DFT results

Lu$_2$CoTcO$_6$ [P2$_1$/m, no. 11]; r²SCAN+U; net moment 0.0 μB per atom
Rb$_2$LiNiF$_6$ [C2/m, no. 12]; r²SCAN+U (remark: the magnetic order is undecided); net moment 0.1 μB per atom
KAgZnTe$_2$ [I$\bar{4}$m2, no. 119]; r²SCAN+rVV10; net moment 0.0 μB per atom
MgTa2Be3 [P63/mmc]; r2SCAN meta-GGA; net moment 0.1 μB per atom
KAu3Zn2 [P6/mmm]; r2SCAN meta-GGA; net moment 0.0 μB per atom
NaIrO3 [Cmcm]; DFT (PBE); net moment 0.0 μB per atom
NaBa$_2$ZrN$_3$ [P4/nmm, no. 129]; r2SCAN meta-GGA; net moment 0.0 μB per atom
Na$_5$V$_2$F$_9$ [Cm, no. 8]; r²SCAN+U; net moment 0.0 μB per atom